DFT results

cubic AlAs, Mg_i defect by r²SCAN (remark: the guest may have taken a host atom's site) → Mg–As nearest-neighbour bond length for charge 0 2.40 angstrom
AlIn3As4 in P-43m, Mg_i defect, alloy with an ordered atomic arrangement by HSE06 → Mg–As nearest-neighbour bond length for charge +2 2.59 angstrom